C6H9BrN2Se2 [C2/c] by MACE-MPA-0+D3(BJ) (machine-learned potential) => average volume per atom 12.8 Å3/atom